Calculated properties

r2SCAN with HSE06 band edges predicts that the CdSe(10-10)–Ti2Pd3 interface (remark: this method failed its lab check) has an electron Schottky barrier of -0.10 eV and a hole Schottky barrier of 1.52 eV. r2SCAN with HSE06 band edges gives HfB2 on SiGe(001) (remark: this method failed its lab check) an electron Schottky barrier of 0.66 eV and a hole Schottky barrier of 0.37 eV. r2SCAN with HSE06 band edges predicts that the Si(100)–PtSi interface, with segregated Ca (remark: this method failed its lab check) has an electron Schottky barrier of 0.45 eV and a hole Schottky barrier of 0.67 eV. r2SCAN+rVV10 with HSE06 band edges predicts that Rh(111) on Sn-ended CaSnO3(010) (orthorhombic perovskite structure) has an electron Schottky barrier of 1.76 eV. r2SCAN+rVV10 with HSE06 band edges predicts that CuAl(001) on cubic SrZrO3(110) (remark: this method failed a lab check: a barrier's change between two metals on one substrate) has an electron Schottky barrier of 0.68 eV and a hole Schottky barrier of 4.17 eV. r2SCAN+rVV10 with HSE06 band edges predicts that AlB2-type YSi2(10-10) on RuS2(100) (remark: this method failed a lab check: a barrier's change between two metals on one substrate) has an electron Schottky barrier of 0.00 eV and a hole Schottky barrier of 1.75 eV. r2SCAN with HSE06 band edges predicts that the BP(110)–Sn interface (remark: this method failed a lab check: a barrier's change between two contacts on one III–V crystal; this method failed a lab check: a barrier's change between two nitrides or other such compounds on Si or Ge) has an electron Schottky barrier of 1.50 eV and a hole Schottky barrier of 0.44 eV. r2SCAN with hybrid band edges gives the GaN/a-Sc0.6Hf0.4O1.7 interface (remark: a learned potential made the glass; this method failed a lab check: barrier for electrons) a conduction-band offset ΔE_c (Sc0.6Hf0.4O1.7 relative to GaN) of 1.791 eV.